Compound	Space group	System	Theory	V/N [A^3/atom]
CuZnO2	P-4m2	+1% biaxial strain in the (001) plane	PBE	12.0
PtMoSe2Te2	P3m1	-	r2SCAN+D3(BJ)	23.3
Cu2Ag5In3	Pm	(001)-plane biaxial strain: +1.5%	MACE-MPA-0 (machine-learned potential)	19.5
Ag2Ni5Ge4O14	P-1	-	PBE+U	13.0
Sb2PAs	R3m	-	SevenNet-l3i5 (machine-learned potential)	31.4
Mg3CTe	Pm-3m	(001)-plane biaxial strain: +1.2%	r2SCAN	18.1
NiCu2Al	R-3m	+1.5% [0001] uniaxial strain	vdW-DF-cx	12.2
Al2B3As5	R3m	-	MACE-MPA-0 (machine-learned potential)	17.6
Mn2PtO6	P4_2/mnm	-	PBE+U	10.4
Pd5AuSn2	Amm2	pressurized to 12 GPa	optB88-vdW	15.9
ordered TiSi0.5Ge0.5	Pmmm	-1% [001] uniaxial strain	LDA	14.4
Sc2AlN3	P-3m1	P3m1 atomic arrangement with 17% mixed pairs	MACE-MPA-0 (machine-learned potential)	10.5